DFT results

We ran r2SCAN on ScHfSi2 (space group #38) and found that its modulus of rigidity is 87 GPa and its elastic modulus is 213 GPa.
We ran PBEsol on Ag2Au3 (space group #83) and found that its modulus of rigidity is 34 GPa and its elastic modulus is 96 GPa.
We ran r2SCAN on double perovskite Sr2CaMoO6 and found that its modulus of rigidity is 63 GPa and its elastic modulus is 162 GPa.
We ran r2SCAN on Ti4ZnN2 (space group #63) and found that its modulus of rigidity is 124 GPa and its elastic modulus is 307 GPa.
When La3SiTe2 (space group #70) is calculated with r2SCAN+rVV10, the modulus of rigidity is 33 GPa and the elastic modulus is 84 GPa.
When Th2N2Te (space group #139) is calculated with r2SCAN, the modulus of rigidity is 41 GPa and the elastic modulus is 106 GPa.
We ran r2SCAN+rVV10 on ZnPdSeO6 (space group #163) and found that its modulus of rigidity is 74.8 GPa and its elastic modulus is 195 GPa.
We ran r2SCAN+rVV10 on wurtzite GaP (space group P63mc) and found that its modulus of rigidity is 57 GPa and its elastic modulus is 141 GPa. In the lab, GaP (F-43m) shows a Young's modulus of 140 GPa. In the lab, GaP (zincblende, F-43m) shows a shear modulus of 58 GPa (isotropic polycrystal average).
When lithium manganese phosphate (LiMnPO4) (space group #9) is calculated with r2SCAN+U, the modulus of rigidity is 23 GPa and the elastic modulus is 62 GPa.
We ran r2SCAN on Zr2Mn4P3 (space group #189) and found that its modulus of rigidity is 98 GPa and its elastic modulus is 241 GPa.
We ran r2SCAN+U on MnTi3V2(PO4)6 (space group R3) and found that its modulus of rigidity is 61 GPa and its elastic modulus is 158 GPa.
When Zn2Ge2As3P (space group #5) is calculated with r2SCAN, the modulus of rigidity is 47 GPa and the elastic modulus is 115 GPa.